Computed values

subsurface S interstitial in NiSi(010) (Ni/Si termination), axes b < a < c, 1.7 S atoms/nm², most stable site up to 2.15 Å deep | rev-vdW-DF2 (remark: metastable, as a structure with a displaced host atom lies over 1 eV lower) | ν_min(S) (lowest of 3 modes, fixed host): 267 cm^-1 | S vib. freq. (fixed host, 2nd highest of 3 modes): 283 cm^-1 | frequency ν of the stiffest of the three localized S modes with the host held fixed: 419 cm^-1
an extra S atom in amorphous TiN, in one cell, at the highest saddle of the easiest endless path, with nearby atoms N 1.66, Ti 2.29, Ti 2.35, Ti 2.47, Ti 2.82 Å away | r2SCAN meta-GGA (remark: a learned potential made the glass; no mode is imaginary here, as the unstable one also moves the host) | sulfur vibrational wavenumber in the fixed host (lowest of three modes): 229 cm^-1 | intermediate of the three vibrational eigenfrequencies of the S atom in a static host: 336 cm^-1 | frequency of the highest of three localized S vibrations with the host held fixed: 540 cm^-1